{"compound": "Mn3Co3GaSi", "space_group": "P4mm", "method": "DFT-PBEsol", "magnetization M [μ_B/atom]": 1.04}
{"compound": "monoclinic rubidium cobalt oxide (Rb2Co3O4)", "space_group": "#15", "method": "DFT-r2SCAN", "magnetization M [μ_B/atom]": 0.00}
{"compound": "orthorhombic FeGeSi", "space_group": "#46", "system": "AFM, alternating (100) planes", "method": "DFT-PBEsol", "magnetization M [μ_B/atom]": 0.00}
{"compound": "monoclinic palladium chromium oxide (PdCrO3)", "space_group": "#15", "method": "DFT-r2SCAN", "magnetization M [μ_B/atom]": 0.40}